Simulation summary

Ru(acac)2(CO)2* → Ru(acac)(CO)2* + acac* on Ru(0001)/NH (3.8 NH per nm²), 1.59 nm² cell, acac: acetylacetonate
functional: rev-vdW-DF2
remark: this method missed its lab check on clean surfaces' barriers; DFT didn't follow the whole path
activation barrier from the adsorbed reactant: 0.69 eV